DFT results

At the DFT-HSE06 level, monoclinic iron(III) niobate in No. 13 shows a calculated bandgap energy of 3.6 eV. In the lab, it shows an optical gap of 2.04 eV (monoclinic, powder, diffuse reflectance).
According to DFT-r2SCAN, La2YS3 in P-3m1 has an average volume of lanthanum atoms by Bader partitioning of 22.6 Å³, an average volume of yttrium atoms by Bader partitioning of 15.5 Å³ and an average volume of sulfur atoms by Bader partitioning of 27.7 Å³.